Computed values

According to ωB97X-D3(BJ), gaseous AsH2(SMe)⁺ (doublet, cation of: (methanethiolato)arsine) has a r(As-H) (center to ligand) of 1.509 Å, an internuclear separation R(As–S) of 2.169 Å, a H–As–H angle of 102 degrees, a smallest ∠(H–As–S) of 98 degrees and a widest H–As–S angle of 101 degrees.
At the ωB97X-D3(BJ) level, gaseous AsH(NH2) (name: amidohydridoarsenic) shows a r(As-H) (center to ligand) of 1.522 Å, an internuclear separation R(As–N) of 1.829 Å and an angle subtended at As by H and N of 93 degrees.